TiMoSiGe$_3$ (C2, monoclinic) (-1.5% (010) biaxial strain) was studied in r2SCAN (remark: doubtful), where its energy relative to the unstrained cell equals 7.196 meV/atom.